When PtC10N2H10Cl4 in C2/m is calculated with r2SCAN + spin-orbit coupling, the valence spin splitting is 0.00 meV, the valence spin splitting coefficient α is 0.00 eV Å, the conduction spin splitting is 0.00 meV and the conduction spin splitting coefficient α is 0.00 eV Å.

We ran r2SCAN on La2Pd3CuGa4 in P-4m2, #115 and found that its mean Bader basin volume (La) is 22.1 Å³, its mean Bader basin volume (Pd) is 22.1 Å³, its mean Bader basin volume (Cu) is 16.6 Å³ and its mean Bader basin volume (Ga) is 16.6 Å³.

When CaMgMnCl6 in P42nm is calculated with r2SCAN+U, the volume is 24.3 Å³ per atom.

When TiRuAs in P-62m, #189 is calculated with r2SCAN, the quadrupole coupling size (Ru) is 34.0 MHz and the highest NQR line (Ru) is 9.36 MHz.

We ran r2SCAN on CsCl-type TmIn and found that its absorption of a small sphere in water (400 to 700 nm) is 13 μm²/μm³ and its absorption of a small sphere in water (700 to 1350 nm) is 3.6 μm²/μm³.

We ran r2SCAN+rVV10 on TeS in P1 and found that its electron density of states mass is 0.65 m_e, its effective density of conduction states at 300 K is 1.3e+19 per cm³, its distance to the next conduction band is 0.30 eV, its hole mass is 0.40 m_e, its hole density of states mass is 1.3 m_e and its effective density of valence states at 300 K is 3.8e+19 per cm³.

We ran HSE06 on potassium tetraselenotungstate in Pnma, #62 and found that its calculated band gap is 1.81 eV.

We ran r2SCAN on BeCdGe2P4 in I-4, #82 and found that its mean Bader charge (Be) is 1.61 e, its mean Bader charge (Cd) is 0.58 e, its mean Bader charge (Ge) is 0.77 e and its mean Bader charge (P) is -0.93 e.

We ran r2SCAN+rVV10 on C11H18O3S2 in P2_1, #4 and found that its electron mass (along b) is 1.6 m_e, its electron mass (at 2° from the normal to the bc plane) is 1.9 m_e and its electron mass (at 2° from c) is 2.3 m_e.

When Np2PH2Te in P-3m1, #164 is calculated with HSE06, the calculated least direct gap is 0.54 eV.

We ran r2SCAN+rVV10 shifted to the HSE06 gap on Sn4GeSe6 in Cc, #9 and found that its refractive index at long wavelengths is 3.31, its electronic permittivity is 11.0, its refractive index at 589 nm is 3.74, its birefringence at long wavelengths is 0.595, its birefringence at 589 nm is 0.494 and its onset of direct absorption at 1 per μm is 1.25 eV.

We ran r2SCAN on Na2Cu5Si4O14 in P-1, #2 and found that its elastic constant (C44) is 60.1 GPa, its elastic constant (C55) is 59.5 GPa, its elastic constant (C66) is 48.2 GPa, its elastic constant (C14) is 4.6 GPa, its elastic constant (C15) is -19.2 GPa and its elastic constant (C16) is -55.6 GPa.